Calculated properties

ωB97X-D3(BJ) gives gaseous BiMe2⁺ (singlet, cation of: dimethylbismuth) a Bi–C distance (center to ligand) of 2.190 Å and a ∠C–Bi–C of 94 deg.
ωB97X-D3(BJ) gives gaseous BiMe⁻ (doublet, anion of: methylbismuth) a Bi–C interatomic distance of 2.302 Å.
PBE0-D3(BJ) predicts that gaseous BiMe2(hmds) (hmds: bis(trimethylsilyl)amido) has a Bi-C bond length (central atom to ligand) of 2.252 Å, a Bi-N bond length (central atom to ligand) of 2.175 Å, an IAO partial charge of the central Bi atom of 0.90 e and a q(Bi) of the central atom from Bader analysis of 1.18 e.
PBE0-D3(BJ) gives gaseous BiMe2(OEt) a Bi-C bond length (central atom to ligand) of 2.249 Å, a Bi-O bond length (central atom to ligand) of 2.078 Å, an IAO partial charge of the central Bi atom of 1.00 e and a q(Bi) of the central atom from Bader analysis of 1.25 e.
PBE0-D3(BJ) gives gaseous BiEt2 a Bi-C bond length (central atom to ligand) of 2.269 Å, an IAO partial charge of the central Bi atom of 0.41 e and a q(Bi) of the central atom from Bader analysis of 0.58 e.
ωB97X-D3(BJ) predicts that gaseous Bi(vinyl)2⁺ (singlet, cation of: divinylbismuth) has a Bi–C distance (center to ligand) of 2.148 Å and a ∠C–Bi–C of 97 deg.
PBE0-D3(BJ) gives gaseous Bi(CF3)Cl2 a Bi-C bond length (central atom to ligand) of 2.325 Å, a Bi-Cl bond length (central atom to ligand) of 2.420 Å, an IAO partial charge of the central Bi atom of 1.00 e and a q(Bi) of the central atom from Bader analysis of 1.41 e.
ωB97X-D3(BJ) predicts that gaseous BiMe3 (name: trimethylbismuth) has a Bi–C distance (center to ligand) of 2.230 Å and a ∠C–Bi–C of 93 deg.
ωB97X-D3(BJ) gives gaseous Bi(vinyl)3 (name: trivinylbismuth) a Bi–C distance (center to ligand) of 2.216 Å and a ∠C–Bi–C of 95 deg.